Simulation summary

Crystal	Case	Theory	Minimum Cl(molecule)–W(surface) distance [angstrom]	Adsorbate net charge from Bader analysis [e]
clean W(110) surface	dichlorodimethylsilane adsorbed, 1.13 nm² supercell	r²SCAN+rVV10	2.73	-0.06